Calculated properties

DFT-HSE06 gives Co replacing Si in 4H-silicon carbide (4H polytype, charge -2, spin 3/2, on the hexagonal site of Si, about C3v symmetry, nucleus: Co with 4 C at 2.02 to 2.03 Å, part of the defect and with the most spin) (remark: not checked against measurements) a ⁵⁹Co nuclear quadrupole coupling constant of -0.38 MHz.
r2SCAN on HSE06 geometries predicts that Co in an interstitial position in wurtzite gallium(III) nitride in No. 186 (charge +1, spin 1, about C3v symmetry, nucleus: Co with 6 N at 2.13 to 2.41 Å and 6 Ga at 2.26 to 2.56 Å, part of the defect and with the most spin) (remark: not checked against measurements) has a ⁵⁹Co nuclear quadrupole coupling constant of -8.52 MHz.
PBEsol on HSE06 geometries gives Co replacing Zn in wurtzite zinc(II) oxide in No. 186 (charge 0, spin 3/2, about C3v symmetry, nucleus: Co with 4 O at 1.97 to 1.99 Å, part of the defect and with the most spin) (remark: not checked against measurements; not a gapped ground state in this method) a ⁵⁹Co nuclear quadrupole coupling constant of -5.09 MHz.
DFT-HSE06 gives a defect pair of Ge on a lattice site and Co in an interstitial position in c-silicon (charge +1, spin 1, about C2v symmetry, nucleus: Co with 9 Si at 2.42 to 2.75 Å and 1 Ge at 2.77 Å, part of the defect and with the most spin) (remark: not checked against measurements) a ⁵⁹Co nuclear quadrupole coupling constant of 2.78 MHz and a quadrupole asymmetry parameter of 0.32.
DD-PBE0 on HSE06 geometries gives Co in an interstitial position in monoclinic hafnia in No. 14 (charge +1, spin 1, about Ci symmetry, nucleus: Co with 4 O at 2.00 to 2.04 Å and 2 Hf at 2.48 Å, part of the defect and with the most spin) (remark: not checked against measurements) a ⁵⁹Co nuclear quadrupole coupling constant of 156 MHz.